Formula, Case, Functional, Remark, Result
elementary step CH2C(CH2)CH2O* + O* → CH2C(CH2)CHO* + OH* on Ru(10-11), -, harmonic transition-state theory on RPBE//rev-vdW-DF2, -, "log10 of the forward rate constant in site⁻¹ s⁻¹ at 200 °C and unit coverages -1.6; log10 of the forward rate constant in site⁻¹ s⁻¹ at 300 °C and unit coverages 1.0; log10 of the forward rate constant in site⁻¹ s⁻¹ at 400 °C and unit coverages 2.8; lg(k_rev/s⁻¹) at 300 °C, site-normalised, unit coverages 1.3"
the reaction Al(CH3)3Cl* → Al(CH3)3* + Cl* on Co(0001), -, harmonic transition-state theory on r2SCAN+rVV10//rev-vdW-DF2, "the same calculation in rev-vdW-DF2 missed its lab check on barriers; a bond is so stretched that an adsorbate may be little more than its pieces; only an estimate, as no saddle converged; a reactant or product has no intact minimum", log10 of the rate constant of the forward reaction in s⁻¹ at 200 °C 9.3; log10 of the rate constant of the forward reaction in s⁻¹ at 300 °C 9.8; log10 of the rate constant of the forward reaction in s⁻¹ at 400 °C 10.1
Mo(NH3)Br3*-to-Mo(HBr)(NH2)Br2* conversion on Mo/N-terminated beta-Mo2N(001), -, harmonic transition-state theory on rev-vdW-DF2, "this method missed its lab check on barriers; the barrier may be far too high, as the path may not begin at the reactant's lowest pose; only an estimate, as no saddle converged", log10 of the rate constant of the forward reaction in s⁻¹ at 200 °C -0.2; log10 of the rate constant of the forward reaction in s⁻¹ at 300 °C 2.3; log10 of the rate constant of the forward reaction in s⁻¹ at 400 °C 4.1; log₁₀ of the backward rate constant kb (s⁻¹) at 300 °C 11.3
reaction Rh(CH3CH(CH2)CH3)(PF3)2* → Rh(CH3C(CH2)CH3)(PF3)2* + H* on Al/Rh-terminated RhAl(110), -, harmonic transition-state theory on optB88-vdW//rev-vdW-DF2, the same calculation in rev-vdW-DF2 missed its lab check on barriers; further bonds break past the saddle, log10 of the rate constant of the forward reaction in s⁻¹ at 200 °C 9.2; log10 of the rate constant of the forward reaction in s⁻¹ at 300 °C 10.0; log10 of the rate constant of the forward reaction in s⁻¹ at 400 °C 10.6
elementary step CH3CH* + O* → CH2CH* + OH* on Mo(321), -, harmonic transition-state theory on rev-vdW-DF2, this method missed its lab check on barriers, "log10 of the forward rate constant in site⁻¹ s⁻¹ at 200 °C and unit coverages 2.8; log10 of the forward rate constant in site⁻¹ s⁻¹ at 300 °C and unit coverages 4.5; log10 of the forward rate constant in site⁻¹ s⁻¹ at 400 °C and unit coverages 5.7; lg(k_rev/s⁻¹) at 300 °C, site-normalised, unit coverages 3.9"
reaction H2* + F* → HF* + H* on Al-terminated Al3Ti(110), -, harmonic transition-state theory on rev-vdW-DF2, this method missed its lab check on barriers; the saddle has no imaginary mode on a rigid slab; DFT didn't follow the whole path, "log10 of the forward rate constant in site⁻¹ s⁻¹ at 200 °C and unit coverages -3.8; log10 of the forward rate constant in site⁻¹ s⁻¹ at 300 °C and unit coverages -1.6; log10 of the forward rate constant in site⁻¹ s⁻¹ at 400 °C and unit coverages 0.0; lg(k_rev/s⁻¹) at 300 °C, site-normalised, unit coverages 10.4"
"loss of one H atom from adsorbed CH3CH(CH2)CH3 to the Al/Ir-terminated IrAl(110) surface, leaving CH3CH(CH2)CH2* and H*", -, harmonic transition-state theory on r2SCAN+rVV10//rev-vdW-DF2, the same calculation in rev-vdW-DF2 missed its lab check on barriers, "log10 of the rate constant of the forward reaction in s⁻¹ at 200 °C 9.0; log10 of the rate constant of the forward reaction in s⁻¹ at 300 °C 9.5; log10 of the rate constant of the forward reaction in s⁻¹ at 400 °C 10.0; lg(k_rev/s⁻¹) at 300 °C, site-normalised, unit coverages 6.0"
reaction SiH4* → SiH3* + H* on Si-terminated tetragonal MoSi2(112) precovered with 4.0 N(CH3)2 per nm², 1.24 nm² cell, harmonic transition-state theory on rev-vdW-DF2, this method missed its lab check on clean surfaces' barriers; the saddle has no imaginary mode on a rigid slab, log10 of the rate constant of the forward reaction in s⁻¹ at 200 °C 0.9; log10 of the rate constant of the forward reaction in s⁻¹ at 300 °C 2.5; log10 of the rate constant of the forward reaction in s⁻¹ at 400 °C 3.7; log10 of the unblocked reaction probability per gas-surface encounter at 300 °C (no blocking by the layer) -9.4
COH(ads) → OH(ads) + C(ads) on W(110), -, harmonic transition-state theory on RPBE//rev-vdW-DF2, -, "log10 of the rate constant of the forward reaction in s⁻¹ at 200 °C 3.9; log10 of the rate constant of the forward reaction in s⁻¹ at 300 °C 5.4; log10 of the rate constant of the forward reaction in s⁻¹ at 400 °C 6.5; lg(k_rev/s⁻¹) at 300 °C, site-normalised, unit coverages -1.8"
ring-to-chain isomerization of adsorbed C6 on Rh(211), "chain-C6: a chain of bare carbon atoms, ring-C6: a ring of bare carbon atoms", harmonic transition-state theory on optB88-vdW//rev-vdW-DF2, the same calculation in rev-vdW-DF2 missed its lab check on barriers, log10 of the rate constant of the forward reaction in s⁻¹ at 200 °C 6.6; log10 of the rate constant of the forward reaction in s⁻¹ at 300 °C 7.8; log10 of the rate constant of the forward reaction in s⁻¹ at 400 °C 8.7; log₁₀ of the backward rate constant kb (s⁻¹) at 300 °C -4.0
elementary step (CH3)3CN* + * → CH3C(CH3)CH3* + N* on tetragonal WSi2(112) with Si termination, -, harmonic transition-state theory on RPBE//rev-vdW-DF2, the saddle is mainly another motion than the bond's breaking, "log10 of the rate constant of the forward reaction in s⁻¹ at 200 °C 4.2; log10 of the rate constant of the forward reaction in s⁻¹ at 300 °C 6.0; log10 of the rate constant of the forward reaction in s⁻¹ at 400 °C 7.3; lg(k_rev/s⁻¹) at 300 °C, site-normalised, unit coverages -2.6"
the reaction CH3C(CH2)CH2* → tmm* + H* on Al-terminated θ-CuAl2(001), tmm: trimethylenemethane, harmonic transition-state theory on optB88-vdW//rev-vdW-DF2, the same calculation in rev-vdW-DF2 missed its lab check on barriers, "log10 of the rate constant of the forward reaction in s⁻¹ at 200 °C 3.6; log10 of the rate constant of the forward reaction in s⁻¹ at 300 °C 5.3; log10 of the rate constant of the forward reaction in s⁻¹ at 400 °C 6.5; lg(k_rev/s⁻¹) at 300 °C, site-normalised, unit coverages 2.3"